Simulation summary

| Formula | Symmetry | System | Method | Remark | Result |
|---|---|---|---|---|---|
| Ni13Pt2 | P-1 | P(i) center | r2SCAN | with one Ni atom pushed out of its site | partial atomic volume of a single added P atom 3.4 Å3 |
| Lu2Ru2O7 | Fd-3m | P(i) center | r2SCAN | - | partial atomic volume of a single added P atom 13.6 Å3; change in the cell's net magnetic moment due to a single phosphorus interstitial 1.13 μB |
| distorted infinite-layer CaFeO2 | - | P(i) center | r2SCAN+U | with one O atom pushed out of its site | partial atomic volume of a single added P atom 32.9 Å3 |
| Zr2TaC3 | I4/mmm | P(i) center | r2SCAN | with one C atom pushed out of its site | partial atomic volume of a single added P atom 23.7 Å3 |
| Hf5Si3N | P63/mcm | interstitial P | r2SCAN | with one N atom pushed out of its site | partial atomic volume of a single added P atom 19.6 Å3 |